Computed values

Task: estimate the DFT (r2SCAN) result for Ba2FeNiO6 (space group R-3m).
Answer: mass per unit volume 6.37 g/cm3, decomposition energy (negative if stable) 4 meV/atom and crystal binding energy relative to isolated atoms 5.15 eV per atom

Task: estimate the r2SCAN+U result for Ni5O8 (space group R-3m).
Answer: mass per unit volume 5.42 g/cm3 and electronic density of states at the Fermi level N(EF) 0.31 per eV per atom